We ran r2SCAN on a Ga atom (neighbours O at 1.83, 1.83, 1.84 and 1.88 Å; nearest metal Zn at 2.95 Å; 4.49 Å from the defect) at an O vacancy (charge +1; the missing O was bonded to 2 Ga and 1 Zn; nearest metals Zn at 1.5 Å, Ga at 1.8 Å, Ga at 3.0 Å, Ga at 3.1 Å and Ga at 3.3 Å) in amorphous ternary oxide containing gallium and zinc in a mole ratio of 1 to 1 (remark: a learned potential made the glass; this form is never the stable one in HSE06) and found that its s-projected atomic spin population (PAW sphere) is 0.003 electrons, its p contribution to the atom's net spin in its projector augmented-wave (PAW) sphere is 0.004 electrons and its d component of the site-projected spin magnetisation (PAW sphere) is 0.003 electrons.

When an O atom (neighbours Ga at 1.89 Å (which has 4 O), In at 2.07 Å (5 O), In at 2.26 Å (4 O); 3.91 Å from the defect) at an O vacancy holding one H (charge 0; as H on metal; the missing O was bonded to 2 In and 2 Zn; nearest metals In at 2.1 Å, Zn at 2.4 Å, In at 2.4 Å, Zn at 2.6 Å and Ga at 4.1 Å) in low-density a-InGaZnO4 model with ρ = 5.24 g·cm⁻³ is calculated with HSE06 on r2SCAN geometries (remark: a learned potential made the glass; this form is never the stable one in HSE06), the s-projected atomic spin population (PAW sphere) is 0.008 electrons and the p contribution to the atom's net spin in its projector augmented-wave (PAW) sphere is 0.058 electrons.

When an O atom (neighbours Ga at 1.86 Å (which has 3 O), Ga at 1.88 Å (4 O), Zn at 1.97 Å (4 O); 2.98 Å from the defect) at an O vacancy (charge +1; the missing O was bonded to 2 Ga and 1 Zn; nearest metals Ga at 1.5 Å, Zn at 2.3 Å, Ga at 2.4 Å, Ga at 3.0 Å and Zn at 3.5 Å) in amorphous Ga-Zn oxide (Ga:Zn = 5:1) is calculated with r2SCAN (remark: a learned potential made the glass; this form is never the stable one in HSE06), the s-projected atomic spin population (PAW sphere) is 0.006 electrons and the p contribution to the atom's net spin in its projector augmented-wave (PAW) sphere is 0.039 electrons.

When a Zn atom (neighbours O at 1.85, 1.93 and 1.96 Å; nearest metal Ga at 2.73 Å; 2.16 Å from the defect) at an O vacancy (charge +1; the missing O was bonded to 4 Zn; nearest metals Zn at 1.8 Å, Zn at 2.0 Å, Zn at 2.2 Å, Zn at 2.7 Å and Zn at 3.6 Å) in amorphous ternary oxide containing gallium and zinc in a mole ratio of 1 to 5 is calculated with HSE06 on r2SCAN geometries (remark: a learned potential made the glass; this form is never the stable one in HSE06), the s-projected atomic spin population (PAW sphere) is 0.004 electrons, the p contribution to the atom's net spin in its projector augmented-wave (PAW) sphere is 0.010 electrons and the d component of the site-projected spin magnetisation (PAW sphere) is 0.006 electrons.

We ran LAK on r2SCAN geometries on a Zn atom (neighbours O at 1.91, 1.93, 2.02 and 2.04 Å; nearest metal Ga at 3.05 Å; 4.2 Å from the defect) at an O vacancy holding one H (charge 0; as H on metal; the missing O was bonded to 3 Ga; nearest metals Ga at 1.5 Å, Ga at 2.0 Å, Ga at 2.7 Å, Zn at 2.8 Å and Zn at 3.4 Å) in amorphous ternary oxide containing gallium and zinc in a mole ratio of 2 to 1 (remark: a learned potential made the glass; this form is never the stable one in HSE06) and found that its s-projected atomic spin population (PAW sphere) is 0.004 electrons, its p contribution to the atom's net spin in its projector augmented-wave (PAW) sphere is 0.002 electrons and its d component of the site-projected spin magnetisation (PAW sphere) is 0.002 electrons.

We ran HSE06 on r2SCAN geometries on an In atom (neighbours O at 2.12, 2.12, 2.15, 2.18 and 2.20 Å; nearest metal Ga at 2.97 Å; 3.4 Å from the defect) at an O vacancy holding two H (charge +1; as two H on metals; the missing O was bonded to 1 In, 1 Ga and 2 Zn; nearest metals Ga at 1.7 Å, Zn at 1.9 Å, Zn at 2.3 Å, In at 2.8 Å and Zn at 3.5 Å) in amorphous In-Ga-Zn-O (In:Ga:Zn = 1:3:2) (remark: a learned potential made the glass; this form is never the stable one in HSE06) and found that its s-projected atomic spin population (PAW sphere) is 0.000 electrons, its p contribution to the atom's net spin in its projector augmented-wave (PAW) sphere is 0.001 electrons and its d component of the site-projected spin magnetisation (PAW sphere) is 0.001 electrons.

When an O atom (neighbours Zn at 1.94 Å (which has 3 O), Ga at 1.97 Å (4 O), Zn at 2.00 Å (4 O), Zn at 2.06 Å (4 O); 2.47 Å from the defect) at an O vacancy (charge +1; the missing O was bonded to 2 In and 2 Zn; nearest metals Zn at 1.8 Å, In at 2.2 Å, In at 2.5 Å, Zn at 2.6 Å and Ga at 3.3 Å) in amorphous In-Ga-Zn-O (In:Ga:Zn = 1:1:2) is calculated with r2SCAN (remark: a learned potential made the glass; this form is never the stable one in HSE06), the s-projected atomic spin population (PAW sphere) is 0.006 electrons and the p contribution to the atom's net spin in its projector augmented-wave (PAW) sphere is 0.032 electrons.

We ran HSE06 on r2SCAN geometries on an O atom (neighbours Ga at 1.87 Å (which has 3 O), In at 2.17 Å (6 O), In at 2.21 Å (6 O); 2.49 Å from the defect) at an O vacancy (charge +1; the missing O was bonded to 1 In and 2 Ga; nearest metals Ga at 1.8 Å, Ga at 2.0 Å, In at 2.3 Å, In at 3.3 Å and Ga at 3.5 Å) in amorphous ternary oxide containing indium and gallium in a mole ratio of 1 to 2 (remark: a learned potential made the glass; it may ionize in a larger cell; this form is never the stable one in HSE06) and found that its s-projected atomic spin population (PAW sphere) is 0.010 electrons and its p contribution to the atom's net spin in its projector augmented-wave (PAW) sphere is 0.067 electrons.